Computed values

DFT (PBEsol) predicts that AgCu4Ir [P3m1] (+3% uniaxial strain along [11-20]) (remark: doubtful: the average over energy may be far from the value at the Fermi level itself, and can even change the other way) has a D(E) averaged from about 0.2 eV below to about 0.2 eV above EF of 0.539 states/eV per atom.